Calculated properties

Compound; Symmetry; Method; Result
Hf3GeO8; I-42m; HSE06; theoretical smallest valence-to-conduction band separation at the same k-point 6.57 eV
FeS2O6; P-1; r²SCAN+U; "shear modulus of elasticity 19 GPa; modulus of elasticity 49 GPa"